DFT results

formula & symmetry & system & functional & remark & result \\
\hline
BaSc2Mg & Fm-3m & - & PET-OMat-S (machine-learned potential) & without LO-TO splitting & top zone-centre optical mode 165 cm^-1 \\
Ni2Ir & P-6m2 & - & HSE06 & - & computed band gap 0.00 eV \\
Mg2RhAl3 & R-3m & - & r2SCAN & - & E_form -0.46 eV/atom \\
Ag2B2STe2Se & C2 & - & v2-sregTM & - & reciprocal of the direction-averaged inverse hole effective mass 0.446 m0 \\
Ge4RuP4 & P1 & +3% equibiaxial strain in (001) & DD-r²SCANH & - & computed band gap 1.48 eV \\
TiRh2 & Cmmm & -0.5% equibiaxial strain in (001) & r²SCAN+SOC & - & computed band gap 0.00 eV \\
IrGaO4 & I41md & - & HSE06 & - & computed band gap 0.00 eV \\
ordered Cd0.125Hg0.5Zn0.375S & P3m1 & - & PBEsol & - & VRH shear modulus G 19.88 GPa; E_VRH 54.08 GPa; elastic stiffness constant C11 86.40 GPa; elastic stiffness constant C12 49.68 GPa; elastic stiffness constant C13 48.37 GPa; elastic stiffness constant C33 120.6 GPa \\
AgAlGeSeS3 & P1 & - & HSE06 & - & E_form -0.64 eV/atom \\
Zr3CN2 & P-62m & - & HSE06 & - & mean density of states in a window of roughly ±0.2 eV centred on EF 0.326 states/eV per atom \\
NbPSe & Immm & - & BEEF-vdW & - & mean density of states in a window of roughly ±0.2 eV centred on EF 0.481 states/eV per atom \\
Ti2Se & P63/mmc & keeping the Zr2Se lattice & HISS & without LO-TO splitting & top zone-centre optical mode 249 cm^-1 \\
RuCoAl & Cmcm & -0.8% equibiaxial strain in (001) & HSE06 & - & volume per atom 13.1 Å³/atom \\
MgLaNi2Sb2 & P-3m1 & - & PBEsol & without LO-TO splitting & top zone-centre optical mode 257 cm^-1 \\
sodium bismuth sulfide & R-3m & keeping the NaBiSe2 lattice & r2SCAN & - & softest optical mode frequency at q = 0 (negative if unstable) 22.71 cm^-1; ⟨ε∞⟩ 7.449; long-wavelength refractive index n∞ averaged over polarisation directions 2.729 \\
Mg3BN3 & P4/mmm & at 16 GPa & r2SCAN & - & relative volume change -9.778 % \\
ordered Hg0.25Zn0.75Se0.25Te0.75 & Pmm2 & +1.12% shear deformation between [100] and [010] & HISS+SOC & - & computed direct band gap 1.408 eV; strain energy Es 0.178 meV/atom; shear stress 0.179 GPa \\
Cu2SiS3 & Cmc21 & - & PET-OMat-S (machine-learned potential) & - & volume per atom 17.8 Å³/atom \\
Sb3GaSe3STe2 & Cm & - & PET-OMAD-S+D3(BJ) (machine-learned potential) & doubtful: the cells may differ in a second way, such as a distortion that only some of them made, so their differences needn't come from the stated change & enthalpy of mixing ΔH_mix from the Cm end members Sb3GaSe4Te2 and Sb3GaS4Te2 11.02 meV/atom \\
Sc2Br4ICl & Cm & - & vdW-DF3-opt1 & - & softest optical mode frequency at q = 0 (negative if unstable) 50.51 cm^-1 \\
Pb3ZnSTe3 & Amm2 & - & r2SCAN & - & me* 0.24 m0 \\
1T-hafnium disulphide & - & -4.5% strain applied along the [11-20] axis & rev-vdW-DF2 & doubtful: two programs disagree under rev-vdW-DF2 & 300 K lattice thermal conductivity (LTC) transverse to the c axis 18.64 W/mK; lattice thermal conductivity κL along c at 300 K 3.087 W/mK \\
YHfNb2Ge2 & P4mm & - & r2SCAN & - & volume per atom 19.7 Å³/atom \\
SrLaAu2Sb2 & P-3m1 & - & LDA & - & volume per atom 26.1 Å³/atom \\
LaZrCo2Pb2 & P-3m1 & - & vdW-DF-cx & - & mean density of states in a window of roughly ±0.2 eV centred on EF 0.638 states/eV per atom \\
GaAl2As3 & P3m1 & -1% equibiaxial strain in (10-10) & HSE06 & - & computed direct band gap 2.042 eV \\
MgYAu2 & Fm-3m & - & PET-MAD-S 1.6 (machine-learned potential) & - & volume per atom 20.9 Å³/atom \\
calcium bromide & R-3m & - & rev-vdW-DF2 & - & softest optical mode frequency at q = 0 (negative if unstable) 98.92 cm^-1; mean κ_lat (T = 300 K) 2.855 W/mK; 300 K lattice thermal conductivity (LTC) transverse to the c axis 3.809 W/mK; mean κ_lat of the monoisotopic crystal at T = 300 K 2.876 W/mK \\
LaYO3 & Imma & - & PBEsol & - & total-energy difference E − E_Pnma 34.38 meV/atom \\
Ga2Al3 & R-3m & - & BLYP & - & mean density of states in a window of roughly ±0.2 eV centred on EF 0.448 states/eV per atom \\
Ca3PBr3 & Pm-3m & -1.5% strain applied along the [001] axis & PBEsol & - & strain energy Es 2.027 meV/atom; σ_uniaxial (tensile > 0) -1.518 GPa \\
V3TaN & Pm-3m & - & r²SCAN+SOC & - & computed band gap 0.00 eV \\